Simulation summary

pristine C54 TiSi2(001), C atom (bonded to H and 2 C, and to Ti of the surface; one of 3 alike) of intact adsorbed Pt(MeCp)Me3, at a coverage of 0.64/nm² by r2SCAN+rVV10 (remark: the thin slab distorts; the surface is metastable, as it has a lower form; partly dissociated, with a bond stretched by over 18%; at best metastable, as a reacted form is lower) -> r(C-H) 1.08 angstrom, shortest C-C bond distance 1.39 angstrom, largest bonded C–C distance 1.43 angstrom, bond length between adsorbate C and surface Ti 2.45 angstrom, height z (z = 0 at the top heavy atom of the adsorbate-free surface) 2.4 angstrom
a-In–Ga–Zn–O with cation ratio In:Ga:Zn = 2:1:1, O atom (bonded to 3 In and 1 Ga; 2.99 Å from the defect) at an O vacancy (charge 0; the missing O was bonded to 3 In and 1 Zn; nearest metals Zn at 1.7 Å, In at 2.1 Å, In at 2.1 Å, In at 2.6 Å and In at 3.5 Å) by r2SCAN (remark: not checked against measurements; a learned potential made the glass; with the core hole its sign may differ) -> ΔE_B(O 1s, initial state) with respect to the pristine-film O average -0.16 eV, initial-state O 1s core-level binding energy shift relative to the same atom in the defect-free structure 0.04 eV
Sn-substituted R3m InGaZnO4 (Ga-site fraction 4%, dopant density 4.9×10²⁰ cm⁻³), Ga and Zn ordered into separate layers, periodic impurities in the neutral charge state, lattice vectors from r2SCAN before doping, SOC off by TASK on r2SCAN geometries (remark: the same calculation in HSE06 missed its lab check) -> calculated doping-induced change in the separation of the host-like conduction and valence band edges -0.103 eV
equilibrium in water between reactants [SbCl(OH)5]⁻ + Cl⁻ + H⁺ and products [SbCl2(OH)4]⁻ + H2O by LC-ωPBE-D3(BJ)/SMD//B3LYP-D4 with no outer waters and a literature proton hydration energy (remark: not checked against measurements, and ωB97M-V/SMD's mean absolute error on binding constants is 8.1 log units) -> base-10 logarithm of the equilibrium constant at 25 °C 7.8